DFT results

- bare Mo(110) surface, band of the bend of CH bonded to two C and two Mo (mixed with the C-C stretch of CH bonded to two C and two Mo; the 3rd highest in wavenumber of 7 such; 2 modes per cell) at the reacting site before the step C5H5* → C5H4* + H* (earlier: Cp is adsorbed alone), simulation cell of 1.1 nm²: DFT (PBEsol) (remark: not checked against measurements) absolute IR intensity A per cell (E-field perpendicular to the surface) 0.2 km/mol
- OH/H-terminated Ge(100)-(2×1) (one of each per dimer, all OH on the same side of the dimer row), band of the N-C stretch of CH3 bonded to N (mixed with the C-C stretch of CH3 bonded to C; the lower in wavenumber of 2 such; one mode per cell) at the reacting site after the step O-H* + Hf(NEtMe)4 → O-Hf(NEtMe)3* + HNEtMe, simulation cell of 1.3 nm²: rev-vdW-DF2 (remark: not checked against measurements; the product may have lower forms) absolute IR intensity A per cell (E-field perpendicular to the surface) 2.4 km/mol
- β-Si3N4(0001) with 6.0 NH2/nm² and 6.0 NH/nm², band of the Si-N stretch of NH2 bonded to Hf and Si (the higher in wavenumber of 2 such; one mode per cell) at the reacting site after the step N-H* + N-Hf(NH2)3* → (N)2Hf(NH2)2* + NH3 (earlier: HfCl4 binds at N-H and loses Cl as HCl, then NH3 replaces the grafted group's Cl with NH2, releasing HCl (three times)), simulation cell of 1.5 nm²: rev-vdW-DF2 (remark: not checked against measurements; the product may have lower forms) absolute IR intensity A per cell (E-field perpendicular to the surface) 22 km/mol
- a-SiO2 surface at a coverage of 4.1 OH/nm², band of the Si-O stretch of OH bonded to Si (mixed with the motion of the slab's own bonds; the lower in wavenumber of 2 such; 4 modes per cell) at the reacting site before the step O-H* + SiMe3(NEt2) → O-SiMe2(NEt2)* + CH4, simulation cell of 1.5 nm²: DFT (PBEsol) (remark: not checked against measurements; one small patch, and a learned potential made the glass) absolute IR intensity A per cell (E-field perpendicular to the surface) 230 km/mol
- bare hexagonal La2O3(0001), band of the antisymmetric deformation of CH3 bonded to Si (6 modes per cell) at the reacting site after the step SiMe3(NMe2) → SiMe3* + NMe2*, simulation cell of 1.2 nm²: DFT (PBEsol) (remark: not checked against measurements; the product may have lower forms) absolute IR intensity A per cell (E-field perpendicular to the surface) 13 km/mol
- bare Rh(111) surface, band of the up-and-down vibration of H bonded to three Rh (mixed with the in-plane vibration of H bonded to three Rh; one mode per cell) at the reacting site after the step SiH2Cl* → SiH2* + Cl* (earlier: SiH2Cl2 dissociates at its bond to Cl), simulation cell of 1.0 nm²: r2SCAN+rVV10 (remark: not checked against measurements; the product may have lower forms) absolute IR intensity A per cell (E-field perpendicular to the surface) 0.0 km/mol
- clean InP(110), band of the P-Si stretch of Si bonded to three C and P (one mode per cell) at the reacting site after the step SiMe3(NMe2) → SiMe3* + NMe2*, simulation cell of 1.5 nm²: r2SCAN+rVV10 (remark: not checked against measurements; the product may have lower forms) absolute IR intensity A per cell (E-field perpendicular to the surface) 8.5 km/mol
- hydroxylated m-ZrO2(001) surface at a bridging OH coverage of 7.5 nm⁻², band of the bend of OH bonded to two Zr (the 3rd highest in wavenumber of 4 such; one mode per cell) at the reacting site after the step O-H* + HfCl4 → O-HfCl3* + HCl, simulation cell of 1.1 nm²: r2SCAN+rVV10 (remark: not checked against measurements; the product may have lower forms) absolute IR intensity A per cell (E-field perpendicular to the surface) 44 km/mol
- bare Ir(111) surface, band of the C-H stretch of CH2 bonded to C and Ir (the lower in wavenumber of 2 such; one mode per cell) at the reacting site after the step ZnEt* → Zn* + Et* (earlier: ZnEt2 dissociates at its bond to Et), simulation cell of 1.0 nm²: rev-vdW-DF2 (remark: not checked against measurements; the product may have lower forms) absolute IR intensity A per cell (E-field perpendicular to the surface) 0.0 km/mol
- otherwise hydrogen-terminated Si(110) surface, band of the Si-H stretch of SiH bonded to three Si (2 modes per cell) beside the reacting site before the step Ge2H6(g) → GeH3* + GeH3* (at two bonded surface atoms (bare Ge and bare Ge)), simulation cell of 1.3 nm²: DFT (PBEsol) (remark: not checked against measurements) absolute IR intensity A per cell (E-field perpendicular to the surface) 16 km/mol
- H-passivated Si0.5Ge0.5(100)-2×1 surface with one H atom per dimer atom, band of the bend of SiH bonded to two Ge and Si (2 modes per cell) at the reacting site after the step Si-H* + Hf(NMe2)4 → Si-Hf(NMe2)3* + HNMe2, simulation cell of 1.2 nm²: r2SCAN+rVV10 (remark: not checked against measurements; one random arrangement of the alloy; the product may have lower forms) absolute IR intensity A per cell (E-field perpendicular to the surface) 0.0 km/mol
- a-InGaZnO4 surface at a coverage of 6.9 OH/nm², band of the antisymmetric C-H stretch of CH3 bonded to C (4 modes per cell) at the reacting site before the step O-H* + O-SiH2(NEt2)* → (O)2SiH2* + HNEt2 (earlier: SiH2(NEt2)2 binds at O-H and loses NEt2 as HNEt2), simulation cell of 1.2 nm²: DFT (PBEsol) (remark: not checked against measurements; one small patch, and a learned potential made the glass) absolute IR intensity A per cell (E-field perpendicular to the surface) 28 km/mol
- Ru(0001)-(2×2)-O (hcp hollow, 1/4 ML), band of the C-C stretch of CH3 bonded to C (2 modes per cell) at the reacting site after the step ZnEt2 → ZnEt* + Et*, simulation cell of 1.0 nm²: rev-vdW-DF2 (remark: not checked against measurements; the product may have lower forms) absolute IR intensity A per cell (E-field perpendicular to the surface) 0.9 km/mol
- hydroxylated (-111) surface of monoclinic HfO2 with 2.3 terminal OH/nm² and 2.3 bridging OH/nm², band of the O-H stretch of hydrogen-bonded OH bonded to two Hf (the highest in wavenumber of 3 such; one mode per cell) at the reacting site after the step O-H* + TiCl4 → O-TiCl3* + HCl, simulation cell of 1.3 nm²: rev-vdW-DF2 (remark: not checked against measurements; the product may have lower forms) absolute IR intensity A per cell (E-field perpendicular to the surface) 40 km/mol
- clean AlN(10-10), band of the antisymmetric deformation of CH3 bonded to N (mixed with the umbrella of CH3 bonded to N; 17 modes per cell) at the reacting site after the step Hf(NMe2)4 → Hf(NMe2)3* + NMe2*, simulation cell of 0.9 nm²: r2SCAN+rVV10 (remark: not checked against measurements; the product may have lower forms) absolute IR intensity A per cell (E-field perpendicular to the surface) 22 km/mol
- hydroxyl-covered (0001) face of alpha-Al2O3 with 15.3 bridged OH groups/nm², band of the bend of OH bonded to two Al (mixed with the Al-O stretch of OH bonded to two Al; the 3rd highest in wavenumber of 4 such; 2 modes per cell) at the reacting site after the step O-H* + Hf(MeCp)2Me(OMe) → O-Hf(MeCp)2(OMe)* + CH4, simulation cell of 1.4 nm²: DFT (PBEsol) (remark: not checked against measurements; the product may have lower forms; less sure, as it couples to atoms that were held; rough, from few k-points) sum of the two in-plane components of the infrared intensity per cell 450 km/mol